DFT results

In2Al3Ga3As8 (C2) / vdW-DF-C09 (remark: doubtful: it includes the strain energy of another functional's geometry) / E_mix (ref. InGa3As4 and InAl3As4, both Amm2) 2.602 meV atom⁻¹